Simulation summary

| compound | symmetry | theory | remark | result |
|---|---|---|---|---|
| Na4Sn2Si3O12 | R-3c | DFT (r2SCAN) | - | self-trapping energy EST of a hole 0.65 eV; single-particle level of the hole polaron measured from the VBM 2.01 eV; STH level depth on oxygen 2.01 eV |
| Mg26ZnS27 | F-43m | DFT (r2SCAN) | - | self-trapping energy EST of a hole 0.22 eV; single-particle level of the hole polaron measured from the VBM 0.92 eV |
| BeGaSiN3 | Cc | DFT (r2SCAN) | - | self-trapping energy EST of a hole 0.22 eV; single-particle level of the hole polaron measured from the VBM 1.51 eV |
| Li5AuO4 | C2/m | DFT (r2SCAN) | - | self-trapping energy EST of a hole 0.38 eV; single-particle level of the hole polaron measured from the VBM 0.98 eV |
| Cs2TcO3F3 | P3m1 | r2SCAN+rVV10 | - | self-trapping energy EST of a hole 0.98 eV; single-particle level of the hole polaron measured from the VBM 2.73 eV |
| BaLaAlO4 | Pnma | DFT (r2SCAN) | - | self-trapping energy EST of a hole 0.40 eV; single-particle level of the hole polaron measured from the VBM 1.56 eV |
| bismuth arsenate (BiAsO4) | P21/m | DFT (r2SCAN) | - | self-trapping energy EST of a hole 0.35 eV; single-particle level of the hole polaron measured from the VBM 1.53 eV |
| BiAlO3 | Pmc21 | DFT (r2SCAN) | no self-trapped carrier was found | self-trapping energy EST of a hole 0.00 eV |
| Mg2As2O7 | P21/c | DFT (r2SCAN) | - | self-trapping energy EST of a hole 1.14 eV; single-particle level of the hole polaron measured from the VBM 3.03 eV; STH level depth on oxygen 3.03 eV |
| Si4B4O7N4H2 | P-1 | r2SCAN+rVV10 | no self-trapped carrier was found | self-trapping energy EST of a hole 0.00 eV |
| α-selenium dioxide | - | r2SCAN+rVV10 | - | self-trapping energy EST of a hole 0.39 eV; single-particle level of the hole polaron measured from the VBM 1.60 eV |
| Be6SiCl4F12 | I-43m | DFT (r2SCAN) | - | self-trapping energy EST of a hole 0.83 eV; single-particle level of the hole polaron measured from the VBM 2.41 eV |
| HgBeF4 | Ama2 | DFT (r2SCAN) | - | self-trapping energy EST of a hole 1.16 eV; single-particle level of the hole polaron measured from the VBM 2.83 eV |
| Al2SiO4F2 | Pnma | DFT (r2SCAN) | - | self-trapping energy EST of a hole 0.93 eV; single-particle level of the hole polaron measured from the VBM 2.58 eV |
| CuAl(PO4)F | P-1 | DFT (r2SCAN) | - | self-trapping energy EST of a hole 0.55 eV; single-particle level of the hole polaron measured from the VBM 1.26 eV |
| LiAl2O2N | Pmc21 | r2SCAN+rVV10 | - | self-trapping energy EST of a hole 0.19 eV; single-particle level of the hole polaron measured from the VBM 0.90 eV |
| ScZrNbSi3O12 | I41md | DFT (r2SCAN) | - | self-trapping energy EST of a hole 0.57 eV; single-particle level of the hole polaron measured from the VBM 1.57 eV |
| CsRbTeCl2F4 | P-1 | DFT (r2SCAN) | - | self-trapping energy EST of a hole 1.21 eV; single-particle level of the hole polaron measured from the VBM 3.06 eV |
| K4CuCl5 | C2/m | DFT (r2SCAN) | - | self-trapping energy EST of a hole 1.39 eV; single-particle level of the hole polaron measured from the VBM 2.24 eV |
| Y2NF3 | I-42d | r2SCAN+rVV10 | - | self-trapping energy EST of a hole 0.54 eV; single-particle level of the hole polaron measured from the VBM 1.65 eV |
| alpha-cuprous aluminum tetrachloride | - | DFT (r2SCAN) | - | self-trapping energy EST of a hole 0.25 eV; single-particle level of the hole polaron measured from the VBM 0.67 eV |
| Li3Tc2O8F | Pnma | r2SCAN+rVV10 | - | self-trapping energy EST of a hole 0.63 eV; single-particle level of the hole polaron measured from the VBM 1.89 eV |
| Rb15Ga(BF4)Br15 | R3m | r2SCAN+rVV10 | - | self-trapping energy EST of a hole 1.41 eV; single-particle level of the hole polaron measured from the VBM 2.93 eV |
| strontium oxide (SrO) | P63/mmc | DFT (r2SCAN) | - | self-trapping energy EST of a hole 0.27 eV; single-particle level of the hole polaron measured from the VBM 1.10 eV |
| aluminum nitride (AlN) | - | DFT (r2SCAN) | no self-trapped carrier was found | self-trapping energy EST of a hole 0.00 eV |
| boron nitride (BN) | P63mc | r2SCAN+rVV10 | no self-trapped carrier was found | self-trapping energy EST of a hole 0.00 eV |
| zinc orthotitanate (Zn2TiO4) | P4122 | DFT (r2SCAN) | - | self-trapping energy EST of a hole 0.48 eV; single-particle level of the hole polaron measured from the VBM 1.30 eV |
| GaSi2O4(AsO4) | P32 | r2SCAN+rVV10 | - | self-trapping energy EST of a hole 1.01 eV; single-particle level of the hole polaron measured from the VBM 2.40 eV |
| RbAgGeF6 | F-43m | DFT (r2SCAN) | - | self-trapping energy EST of a hole 1.25 eV; single-particle level of the hole polaron measured from the VBM 2.64 eV |
| Be8BPO6N4 | P21 | r2SCAN+rVV10 | - | self-trapping energy EST of a hole 0.10 eV; single-particle level of the hole polaron measured from the VBM 1.03 eV |
| KLiCuPO4 | P32 | DFT (r2SCAN) | - | self-trapping energy EST of a hole 1.42 eV; single-particle level of the hole polaron measured from the VBM 2.68 eV |
| spinel ZnGa2O4 | Fd-3m | DFT (r2SCAN) | - | self-trapping energy EST of a hole 0.20 eV; single-particle level of the hole polaron measured from the VBM 0.94 eV |